rhombohedral lithium metaniobate [R3c, #161], -1.5% biaxial strain in the (11-20) plane by GGA-PBEsol (remark: doubtful) → hole mass (harmonic mean over directions) 1.863 m_e
Pb2SbTaO6 [Pmm2] by rev-vdW-DF2 (remark: doubtful) → hole mass (harmonic mean over directions) 1.281 m_e
WMo3Se3Te5 [P3m1] by GGA-PBE → hole mass (harmonic mean over directions) 1.039 m_e
PbZnO2 [P2_1/m, #11] by rVV10 → hole mass (harmonic mean over directions) 0.883 m_e
Sr2AlNbO6 (strontium aluminum niobate) [P4/mmm, #123], +0.75% uniaxial strain along [100] by r²SCAN (remark: doubtful) → hole mass (harmonic mean over directions) 1.267 m_e
SnO (tin(II) oxide) [Pmn2_1, #31], -1% biaxial strain in the (010) plane by LAK → hole mass (harmonic mean over directions) 0.827 m_e
Ga2AlAs3 [Cm, #8] by GGA-PBEsol → hole mass (harmonic mean over directions) 0.118 m_e
Mg4Zn3O7 [R-3m, #166], +2.25% uniaxial strain along [0001], other dimensions held by GGA-PBEsol → hole mass (harmonic mean over directions) 1.102 m_e, energy relative to the unstrained cell 4.510 meV/atom, uniaxial stress, positive in tension 7.065 GPa
HfSnS4 [P-3m1, #164] by PBE+D3(BJ) → hole mass (harmonic mean over directions) 0.713 m_e
Na5LiS6 [Amm2, #38], -0.75% biaxial strain in the (001) plane by r²SCAN → hole mass (harmonic mean over directions) 0.948 m_e, energy relative to the unstrained cell 0.485 meV/atom, mean in-plane stress, positive in tension -0.483 GPa
MgZnF4 [Cmmm, #65] by r²SCAN (remark: doubtful) → hole mass (harmonic mean over directions) 2.119 m_e
Zn2SeTe [P3m1, #156] by GGA-PBEsol → hole mass (harmonic mean over directions) 0.203 m_e
In4GaAlP6 [Cm, #8], +3% uniaxial strain along [100] by GGA-PBEsol → hole mass (harmonic mean over directions) 0.161 m_e, energy relative to the unstrained cell 4.603 meV/atom, uniaxial stress, positive in tension 2.228 GPa
BiSbS3 [C2, #5], +3% biaxial strain in the (001) plane by optB88-vdW → hole mass (harmonic mean over directions) 0.732 m_e
SnSi5C6 [C2, #5], at 5 GPa by GGA-PBE → hole mass (harmonic mean over directions) 0.537 m_e
K2SbNbO6 [Pmm2], -2% biaxial strain in the (100) plane by RPBE → hole mass (harmonic mean over directions) 1.196 m_e